{"formula": "amorphous germanium-tellurium-sulfur (18 at.% Ge, 52 at.% Te and 30 at.% S)", "xc": "r²SCAN+rVV10", "remark": "a learned potential made the glass; the alloy has partly unmixed; this method failed its lab check; its conductivities tend to be low", "Allen-Feldman thermal conductivity (600 K) [W/(m K)]": 0.135}
{"formula": "amorphous In60Al40 oxide", "xc": "r²SCAN+rVV10", "remark": "a learned potential made the glass; this method failed its lab check; its conductivities tend to be low", "Allen-Feldman thermal conductivity (100 K) [W/(m K)]": 0.409, "Allen-Feldman thermal conductivity (150 K) [W/(m K)]": 0.556, "Allen-Feldman thermal conductivity (200 K) [W/(m K)]": 0.661, "Allen-Feldman thermal conductivity (250 K) [W/(m K)]": 0.735, "Allen-Feldman thermal conductivity (400 K) [W/(m K)]": 0.855, "Allen-Feldman thermal conductivity (500 K) [W/(m K)]": 0.893}
{"formula": "amorphous Hf-doped In2O3 (9 cation % Hf)", "xc": "r²SCAN+rVV10", "remark": "a learned potential made the glass; this method failed its lab check; its conductivities tend to be low", "Allen-Feldman thermal conductivity (100 K) [W/(m K)]": 0.458, "Allen-Feldman thermal conductivity (150 K) [W/(m K)]": 0.604, "Allen-Feldman thermal conductivity (200 K) [W/(m K)]": 0.706, "Allen-Feldman thermal conductivity (250 K) [W/(m K)]": 0.775, "Allen-Feldman thermal conductivity (400 K) [W/(m K)]": 0.878, "Allen-Feldman thermal conductivity (500 K) [W/(m K)]": 0.908}
{"formula": "a-Mg-Al-Si-Na-O (cation ratio Mg:Al:Si:Na = 38:31:20:11)", "xc": "r²SCAN+rVV10", "remark": "a learned potential made the glass; this method failed its lab check; its conductivities tend to be low", "Allen-Feldman thermal conductivity (600 K) [W/(m K)]": 1.32}
{"formula": "a-Zn-Ga-O (cation ratio Zn:Ga = 54:46)", "xc": "r²SCAN+rVV10", "remark": "a learned potential made the glass; this method failed its lab check; its conductivities tend to be low", "Allen-Feldman thermal conductivity (600 K) [W/(m K)]": 0.861}
{"formula": "a-Bi-La-Hf-O (cation ratio Bi:La:Hf = 54:26:20)", "xc": "r²SCAN+rVV10", "remark": "a learned potential made the glass; this method failed its lab check; its conductivities tend to be low", "Allen-Feldman thermal conductivity (100 K) [W/(m K)]": 0.305, "Allen-Feldman thermal conductivity (150 K) [W/(m K)]": 0.404, "Allen-Feldman thermal conductivity (200 K) [W/(m K)]": 0.476, "Allen-Feldman thermal conductivity (250 K) [W/(m K)]": 0.524, "Allen-Feldman thermal conductivity (400 K) [W/(m K)]": 0.596, "Allen-Feldman thermal conductivity (500 K) [W/(m K)]": 0.617}
{"formula": "a-(Ti0.64Si0.36)O2", "xc": "r²SCAN+rVV10", "remark": "a learned potential made the glass; this method failed its lab check; its conductivities tend to be low", "Allen-Feldman thermal conductivity (100 K) [W/(m K)]": 0.470, "Allen-Feldman thermal conductivity (150 K) [W/(m K)]": 0.671, "Allen-Feldman thermal conductivity (200 K) [W/(m K)]": 0.816, "Allen-Feldman thermal conductivity (250 K) [W/(m K)]": 0.922, "Allen-Feldman thermal conductivity (400 K) [W/(m K)]": 1.11, "Allen-Feldman thermal conductivity (500 K) [W/(m K)]": 1.17}
{"formula": "amorphous silicon-tellurium (17 at.% Si and 83 at.% Te)", "xc": "r²SCAN+rVV10", "remark": "a learned potential made the glass; this method failed its lab check; its conductivities tend to be low", "Allen-Feldman thermal conductivity (100 K) [W/(m K)]": 0.109, "Allen-Feldman thermal conductivity (150 K) [W/(m K)]": 0.113, "Allen-Feldman thermal conductivity (200 K) [W/(m K)]": 0.115, "Allen-Feldman thermal conductivity (250 K) [W/(m K)]": 0.116, "Allen-Feldman thermal conductivity (400 K) [W/(m K)]": 0.117, "Allen-Feldman thermal conductivity (500 K) [W/(m K)]": 0.117}